Calculated properties

Cs2LiAlF6 in P4/mmm
functional: r2SCAN meta-GGA
calculated density: 4.29 g/cm3
energy relative to competing phases: 80 meV/atom
energy of cohesion: 4.56 eV per atom

BaSrCo₂O₅ in P4/mbm, transition: Néel
functional: r²SCAN+U fit to orders
Weiss temperature θ from a fit to spin-configuration energies: -1042 K
spin-wave bandwidth (total-energy mapping method): 124 meV
magnon velocity vm by energy-mapping analysis: 39.1 km s⁻¹

NiMo₂O₇ in P2₁
functional: GGA-PBE
calculated density: 3.47 g/cm3
energy relative to competing phases: 19 meV/atom
energy of cohesion: 5.63 eV per atom

RbMnBi in P4/nmm
functional: r²SCAN+rVV10
total magnetic moment per atom: 0.0 μ_B/atom

KNi4Te4 in I4/mmm
functional: r²SCAN+rVV10
largest local moment: 0.57 μ_B
volume magnetization μ0M: 0.00 T
magnitude of the spin polarization at the Fermi level: 0.0 %
magnetic energy difference ΔE = E_other − EFM (lowest-energy other order): -5 meV per magnetic atom

LiMgVF₇ in Imma
functional: r²SCAN+U
calculated density: 2.68 g/cm3
energy relative to competing phases: 55 meV/atom

CoCrN₂ in I4̄2d
functional: r²SCANh
V/N: 11 Å3/atom

dawsonite-type NaGa(CO₃)(OH)₂
functional: r2SCAN meta-GGA
ε_elec from r2SCAN: 2.52

NiAs-type TiSb in P63/mmc
functional: r2SCAN meta-GGA
B0: 97 GPa

MnNbBr6 in P-31m
functional: r²SCAN+U
V/N: 32 Å3/atom

NaBS₂O₈ in P4̄
functional: r2SCAN meta-GGA
E_form: -1.7 eV per atom

HgTlSi₅As₃ in R3m
functional: r²SCAN+rVV10, averaged at 300 K
average effective mass of holes: 1.33 mₑ

(H₃O)BPO₄(OH)·3H₂O in P1
functional: r²SCAN+rVV10
V/N: 8 Å3/atom

NaYVO₄ in P4̄2₁m
functional: HSE06 hybrid DFT
calculated Eg: 3.0 eV

BaFe₂Si₂O₈ in P321
functional: r²SCAN+U
calculated density: 3.54 g/cm3
energy relative to competing phases: 29 meV/atom

LaGeI in P4/nmm
functional: r²SCAN+rVV10
calculated density: 6.08 g/cm3
energy of cohesion: 4.45 eV per atom
density of states at the Fermi level: 0.229 per eV per atom

LaCuO₂ in Pnnm
functional: GGA-PBE
E_form: -2.2 eV per atom

KAu₂Sb in P4/nmm
functional: r²SCAN+rVV10
calculated density: 8.20 g/cm3
energy of cohesion: 3.15 eV per atom

LiCo₅O₈ in F4̄3m
functional: r²SCAN+U
V/N: 9 Å3/atom

Fe₂O(PO₄) in P1̄
functional: r²SCAN+U
calculated Eg: 0.3 eV

copper dibromide in C2/m
functional: r2SCAN meta-GGA
B0: 13 GPa

ordered Zr₀.₅Ti₀.₅F₃ in Fm3̄m
functional: r²SCAN+U
largest local moment: 1.38 μ_B
volume magnetization μ0M: 0.00 T
magnetic energy difference ΔE = E_other − EFM (lowest-energy other order): -3 meV per magnetic atom

Cs₂KAu₃Bi₂ in R3̄m
functional: r²SCAN+rVV10
E_form: -0.4 eV per atom

BaZrTe₃ in Pnma
functional: r²SCAN+rVV10
calculated density: 5.89 g/cm3
energy relative to competing phases: 41 meV/atom
energy of cohesion: 4.58 eV per atom

K₂NiF₅ in P4/mmm, element: Ni
functional: r²SCAN+U+V (U and V by linear response)
r2SCAN+U+V max. site moment: 0.99 μ_B

Pb₂MnSiO₆ in P2₁/m
functional: r²SCAN+U
remark: the magnetic order is undecided
total magnetic moment per atom: 0.3 μ_B/atom

ThGe₂O₆ in C2/m
functional: r2SCAN meta-GGA
calculated Eg (direct): 4.56 eV

LaAuO₂ in R3̄m
functional: r2SCAN meta-GGA
calculated density: 7.87 g/cm3
energy relative to competing phases: 62 meV/atom
energy of cohesion: 5.63 eV per atom

alpha-plumbous fluoride in Pnma
functional: r2SCAN meta-GGA
E_form: -2.5 eV per atom
expt.: formation enthalpy -679 kJ/mol (orthorhombic)

RaBaFe₄O₈ in P4̄
functional: r²SCAN+U
calculated density: 4.79 g/cm3
energy relative to competing phases: 54 meV/atom

BaSn₂Cl₆ in C2/m
functional: optB86b-vdW
V/N: 30 Å3/atom

hafnium carbodiimide in C2/c
functional: GGA-PBE
calculated Eg (direct): 2.67 eV